With transition-state theory on r2SCAN+rVV10, we obtain for the reaction O-H* + GaCl3 → O-GaCl2* + HCl at a full inhibitor layer of aniline (bound by aniline + OH* → C6H6N* + H2O; 4.2 per nm²), less one molecule per cell, on a-HfO2 (6.7 OH/nm²) (1.19 nm² surface unit cell, gas-phase pressure of 10 Pa) (remark: not checked against measurements; one patch of a glass that a learned potential made; with estimated vibrations) a log10 of the net turnover frequency in s⁻¹ at 150 °C, neglecting competing reactions of 4.3, a log10 of the net turnover frequency in s⁻¹ at 250 °C, neglecting competing reactions of 4.2 and a log10 of the net turnover frequency in s⁻¹ at 350 °C, neglecting competing reactions of 4.0.